Q: What does transition-state theory on r2SCAN+rVV10 (no better than guessing on published processes) give for the initial uptake of tricarbonyl(trimethylenemethane)ruthenium after the inhibitor (dimethylamino)trimethylsilane (100 Pa; a layer with a one-molecule gap in each cell wherever it stays) on clean Mo(110) vs. amorphous SiO2 with 4.1 OH/nm² (10 Pa precursor partial pressure) (remark: this method missed its lab check on sticking probabilities; first steps on ideal surfaces, not a film's selectivity; one patch of a glass that a learned potential made; the reference surface relaxed to a lower form; the slab has a lower form; this approach missed its lab check on selectivity; uptake on Mo(110) may be too high; uptake on SiO2 is rough)?
A: The log10 of the uptake rate on Mo(110) over that on SiO2 (150 °C) is 18.1.